## BiSbSTe₂ (space group R3m), two-dimensional structure, 3 layers
PBE+D3(BJ) results
mean nearest-neighbor separation: 2.925 Å
vertical distance between the top and bottom atoms: 26.61 Å
average spacing between neighboring layers: 9.701 Å

## NaAlSi, (100)-cut slab, about 8 Å thick, with Tl for the outermost Al
GGA-PBEsol results
mean nearest-neighbor separation: 2.725 Å
vertical distance between the top and bottom atoms: 6.857 Å
nearest-neighbour distance from a substitution site to the rest of the slab: 2.662 Å

## tetragonal lithium indium oxide (110), 7.7 Å film
r²SCAN results
mean nearest-neighbor separation: 2.037 Å
film thickness measured between the outermost atomic centers: 6.064 Å
shortest nearest-neighbor distance: 1.915 Å

## PtPBr (space group P3m1), two-dimensional structure, 2 layers
PBE+D3(BJ) results
mean nearest-neighbor separation: 2.483 Å
vertical distance between the top and bottom atoms: 9.095 Å
average spacing between neighboring layers: 6.040 Å

## Na2InGa3O6, sheet
GGA-PBE results
mean nearest-neighbor separation: 1.941 Å
vertical distance between the top and bottom atoms: 3.628 Å
cell length a: 5.624 Å
average distance between In and its 3 nearest neighbours: 2.155 Å
average distance between Na and its 3 nearest neighbours: 2.194 Å

## Ta3N5 (space group Cmcm), (001) surface, 5.1 Å film
GGA-PBEsol results
mean nearest-neighbor separation: 1.929 Å
film thickness measured between the outermost atomic centers: 4.091 Å
shortest nearest-neighbor distance: 1.874 Å

## Mo3Ru3Co (space group R3m), (11-20) surface, 6.7 Å film
GGA-PBEsol results
mean nearest-neighbor separation: 2.513 Å
film thickness measured between the outermost atomic centers: 5.267 Å
shortest nearest-neighbor distance: 2.272 Å

## AgSnTeSe (space group R3m), (11-20) surface, 8.4 Å film
GGA-PBE results
mean nearest-neighbor separation: 2.688 Å
film thickness measured between the outermost atomic centers: 7.005 Å
shortest nearest-neighbor distance: 2.585 Å

## MgHg₂, (001)-cut slab, about 14 Å thick (on the ordered crystal's own axes), with Pb for the outermost Hg
GGA-PBEsol results
mean nearest-neighbor separation: 2.976 Å
vertical distance between the top and bottom atoms: 12.18 Å
nearest-neighbour distance from a substitution site to the rest of the slab: 3.189 Å

## CoNiSi₄ (112̄0) (space group R3̄m), 3.8 Å film
GGA-PBE results
mean nearest-neighbor separation: 2.304 Å
film thickness measured between the outermost atomic centers: 2.095 Å
shortest nearest-neighbor distance: 2.291 Å

## 2H-cadmium iodide, two-dimensional structure, 1 layer
PBE+D3(BJ) results
mean nearest-neighbor separation: 3.004 Å
vertical distance between the top and bottom atoms: 3.477 Å
cell length a: 4.244 Å

## Li₂ScBiS₄ (010) (space group C2/m), 7.6 Å film
GGA-PBE results
mean nearest-neighbor separation: 2.434 Å
film thickness measured between the outermost atomic centers: 5.979 Å
shortest nearest-neighbor distance: 2.366 Å

## As2S3 (space group P-1), sheet, 2 layers
PBE+D3(BJ) results
mean nearest-neighbor separation: 2.290 Å
vertical distance between the top and bottom atoms: 7.386 Å
average spacing between neighboring layers: 4.825 Å

## zinc-blende boron arsenide (110), 10.1 Å film
GGA-PBEsol results
mean nearest-neighbor separation: 2.037 Å
film thickness measured between the outermost atomic centers: 8.787 Å
shortest nearest-neighbor distance: 1.999 Å

## AgInBi (space group Imm2), (010) surface, 8.4 Å film
GGA-PBEsol results
mean nearest-neighbor separation: 2.939 Å
film thickness measured between the outermost atomic centers: 7.784 Å
shortest nearest-neighbor distance: 2.880 Å

## PdNi (space group R-3m), (11-20) surface, 4.0 Å film
GGA-PBE results
mean nearest-neighbor separation: 2.503 Å
film thickness measured between the outermost atomic centers: 2.727 Å
shortest nearest-neighbor distance: 2.303 Å

## Au₅CuSn₆ (101̄0) (space group P3̄m1), 3.7 Å film
GGA-PBEsol results
mean nearest-neighbor separation: 2.686 Å
film thickness measured between the outermost atomic centers: 2.184 Å
shortest nearest-neighbor distance: 2.602 Å

## ZrTiSe3Te (space group Pm), sheet, 1 layer
PBE+D3(BJ) results
mean nearest-neighbor separation: 2.625 Å
vertical distance between the top and bottom atoms: 3.509 Å
cell length a: 3.628 Å
b-axis length: 6.374 Å

## Cd₅SeTe₄ (010) (space group R3m), 9.1 Å film
GGA-PBEsol results
mean nearest-neighbor separation: 2.709 Å
film thickness measured between the outermost atomic centers: 7.424 Å
shortest nearest-neighbor distance: 2.577 Å

## chalcopyrite BeSnP₂ (110), 3.8 Å film
GGA-PBEsol results
mean nearest-neighbor separation: 2.190 Å
film thickness measured between the outermost atomic centers: 2.374 Å
shortest nearest-neighbor distance: 2.090 Å

## KNO3 phase IV (space group Pnma), (010) surface, 7.9 Å film
LDA results
mean nearest-neighbor separation: 1.525 Å
film thickness measured between the outermost atomic centers: 7.258 Å
shortest nearest-neighbor distance: 1.229 Å

## iridium oxide, (001)-cut slab, about 10 Å thick, with Si for the outermost Ir
GGA-PBEsol results
mean nearest-neighbor separation: 1.795 Å
vertical distance between the top and bottom atoms: 7.821 Å
nearest-neighbour distance from a substitution site to the rest of the slab: 1.654 Å

## GaInAsSb (112̄0) (space group P3m1), 6.5 Å film
GGA-PBEsol results
mean nearest-neighbor separation: 2.541 Å
film thickness measured between the outermost atomic centers: 4.835 Å
shortest nearest-neighbor distance: 2.425 Å

## TiNbO₄ (100) (space group I4̄m2), 7.8 Å film
GGA-PBEsol results
mean nearest-neighbor separation: 1.879 Å
film thickness measured between the outermost atomic centers: 6.214 Å
shortest nearest-neighbor distance: 1.783 Å